Simulation summary

HfPdTe<sub>4</sub> (hafnium palladium telluride) (P-3m1, No. 164)
functional: HSE
calculated energy gap: 0.00 eV

scandium arsenate (Cmmm, No. 65)
functional: QSGW
calculated energy gap: 4.07 eV

ScAlWO<sub>6</sub> (scandium aluminum tungsten oxide) (P-31c, No. 163)
functional: DD-RSH-CAM
calculated energy gap: 4.96 eV

NbRu<sub>2</sub>Ge (niobium ruthenium germanide) (Fm-3m, No. 225)
functional: rev-vdW-DF2
calculated energy gap: 0.00 eV

Ta3S2 (I4/mmm)
functional: HSE12s
calculated energy gap: 0.00 eV

Sr-Ga compound SrGa<sub>6</sub> (P4/mmm, No. 123)
functional: GGA-PBEsol
calculated energy gap: 0.00 eV

KSnFI<sub>2</sub> (P2<sub>1</sub>/m, No. 11), +3% biaxial (001) strain at constant perpendicular cell length
functional: r2SCAN+D3(BJ)
calculated energy gap: 2.89 eV

thortveitite (scandium disilicate)
functional: GGA-PBEsol
calculated energy gap: 4.43 eV

Sn<sub>2</sub>GeSi (P3m1, No. 156)
functional: HSE
calculated energy gap: 0.00 eV

TaHfC<sub>2</sub> (tantalum hafnium carbide) (R3m, No. 160)
functional: r²SCAN
calculated energy gap: 0.00 eV

Hf-Pt-Ni compound HfPtNi<sub>2</sub> (P4/mmm, No. 123)
functional: MS2
calculated energy gap: 0.00 eV

Li-Ba-Ag-Bi compound LiBa<sub>2</sub>AgBi<sub>2</sub> (P-6m2, No. 187)
functional: r2SCAN+D3(BJ)
remark: doubtful: the gap is so narrow that the bands may be crossed or inverted
calculated energy gap: 0.14 eV